rhombohedral Zn2SSe [R-3m, No. 166] by PBE -> density of states within about 0.2 eV of the Fermi level 0.207 states/eV per atom, mean Fermi velocity 3.955 10⁵ m/s
SnCdTe2 [R-3m] by PBEsol -> density of states within about 0.2 eV of the Fermi level 0.276 states/eV per atom, mean Fermi velocity 6.375 10⁵ m/s
tetragonal CuO (copper(II) oxide) [P4_2/mmc, No. 131], at 8 GPa by vdW-DF-cx -> density of states within about 0.2 eV of the Fermi level 0.569 states/eV per atom, mean Fermi velocity 2.906 10⁵ m/s
trigonal CuNiSe2 [P3m1, No. 156] by PBEsol -> density of states within about 0.2 eV of the Fermi level 0.982 states/eV per atom, mean Fermi velocity 3.685 10⁵ m/s
tetragonal Pd2GeSi [P4/mmm, No. 123] by PBE -> density of states within about 0.2 eV of the Fermi level 0.435 states/eV per atom, mean Fermi velocity 7.627 10⁵ m/s, shear modulus (Hill average) 21.99 GPa, Young's modulus (Hill average) 62.65 GPa, elastic constant C11 168.3 GPa, elastic constant C12 118.9 GPa
trigonal HfSeTe [P3m1, No. 156] by rev-vdW-DF2 -> density of states within about 0.2 eV of the Fermi level 0.147 states/eV per atom
tetragonal Sn2P [I4_1/amd, No. 141], (001) in-plane biaxial strain of +0.75% by PBEsol -> density of states within about 0.2 eV of the Fermi level 0.386 states/eV per atom, energy relative to the unstrained cell 0.779 meV/atom, mean in-plane stress, positive in tension 0.954 GPa
Sn3SiGe4 [P-43m], +2.4% biaxial strain in the (001) plane by PBEsol -> density of states within about 0.2 eV of the Fermi level 0.043 states/eV per atom, energy relative to the unstrained cell 8.390 meV/atom, mean in-plane stress, positive in tension 2.094 GPa
tetragonal CdTi4P4S [I4/mmm, No. 139], at 8 GPa by PBEsol -> density of states within about 0.2 eV of the Fermi level 0.633 states/eV per atom
hexagonal YCo4Ni [P-6m2, No. 187] by PBE -> density of states within about 0.2 eV of the Fermi level 1.406 states/eV per atom, spin polarisation near the Fermi level -75.60 %, largest spin moment on one atom 1.515 μB
WMoNi2 [Pmm2] by LAK -> density of states within about 0.2 eV of the Fermi level 0.756 states/eV per atom
B2 TiCo [Pm-3m] by PBE -> density of states within about 0.2 eV of the Fermi level 0.904 states/eV per atom, mean Fermi velocity 3.395 10⁵ m/s, spin polarisation near the Fermi level 41.93 %, largest spin moment on one atom 0.948 μB, Drude plasma energy (mean over directions) 4.947 eV, resistivity times mean free path, ρλ (mean over directions) 8.219 10⁻¹⁶ Ω m²
tetragonal Li2VNbSe6 [P4/m, No. 83] by PBE -> density of states within about 0.2 eV of the Fermi level 0.401 states/eV per atom
orthorhombic PtNiGeSi [Pmc2_1, No. 26], uniaxial strain ∥ [001]: +1% by PBEsol -> density of states within about 0.2 eV of the Fermi level 0.240 states/eV per atom, energy relative to the unstrained cell 0.676 meV/atom, uniaxial stress, positive in tension 1.736 GPa
tetragonal Sr2ZrRuO6 [I4/m, No. 87] by PBEsol -> density of states within about 0.2 eV of the Fermi level 0.272 states/eV per atom, spin polarisation near the Fermi level -95.21 %, largest spin moment on one atom 1.394 μB
rhombohedral HgGeO3 [R32, No. 155], at 6 GPa by r2SCAN (remark: doubtful) -> density of states within about 0.2 eV of the Fermi level 0.011 states/eV per atom